First-principles data

[r²SCANh] Cu3HgMnO6Sb [C2]: formation energy = -1.1 eV/atom
[r²SCAN] MoMnCo2 [Cmcm], no spin: formation energy = 0.3 eV/atom
[r²SCAN] Ca3Co4LaN4 [P-42m]: formation energy = -0.7 eV/atom
[r²SCAN+U] CuNi2PtO5 [Cm]: formation energy = -0.9 eV/atom